HSE06 gives a neutral N vacancy (next to 2 Al) in In2Al3N5 (C2) (30-atom cell) a computed widest gap in the density of states around E_F of 2.553 eV and a computed energy gap between occupied and unoccupied states of 0.000 eV.
HSE06 gives substitutional Ba on the Fr site (BaFr) in Fr2LiAlF6 (P-3m1, no. 164) (1 out of 6) (remark: doubtful: the moment doesn't fit the electron count, so bands are partly filled on this k-mesh) a computed widest gap in the density of states around E_F of 7.724 eV, a computed energy gap between occupied and unoccupied states of 0.000 eV, a total spin moment per cell of 0.750 Bohr magnetons and a highest spin magnetic moment among all atomic sites of 0.048 Bohr magnetons.
PBEsol gives P substituting for Se (4-fold site) in SrSb2Se4 (Fdd2) (1 in 16) a computed widest gap in the density of states around E_F of 0.808 eV and a computed energy gap between occupied and unoccupied states of 0.000 eV.
r2SCAN+rVV10 gives ordered AgGaS0.5Se1.5 (C2, no. 5) a computed widest gap in the density of states around E_F of 1.037 eV and a computed energy gap between occupied and unoccupied states of 1.037 eV.